| formula | symmetry | functional | volume [Å3/atom] |
|---|---|---|---|
| Ca5Pb2VBr16 | Cm | HSEsol | 33.9 |